At the r2SCAN level, tetragonal FePt5Sb (space group P4/mmm) shows a logarithmic volume derivative of the magnetic moment of 0.38 and a B of 201 GPa.

According to r2SCAN, PdSbF6 (space group Fm-3m) has a logarithmic volume derivative of the magnetic moment of -2.72 and a B of 43.1 GPa.

At the r2SCAN+rVV10 level, monoclinic Eu2Cd2As3 (space group C2/m) shows a logarithmic volume derivative of the magnetic moment of 0.01 and a B of 54.5 GPa.

At the r2SCAN level, MnCo6Al5 (space group Cmmm) shows a logarithmic volume derivative of the magnetic moment of 1.73 and a B of 178 GPa.

At the r2SCAN level, tetragonal RhPt3 (space group I4/mmm) shows a logarithmic volume derivative of the magnetic moment of 4.58 and a B of 255 GPa.

According to r2SCAN, LaScGe3 (space group P63/mmc) has a logarithmic volume derivative of the magnetic moment of -0.23 and a B of 79.1 GPa.

At the r2SCAN+U level, orthorhombic Bi2NiSbO8 (space group Cmmm) shows a logarithmic volume derivative of the magnetic moment of 0.01 and a B of 161 GPa.

According to r2SCAN, MnFe2 (space group I4/mmm) has a logarithmic volume derivative of the magnetic moment of 0.91 and a B of 113 GPa.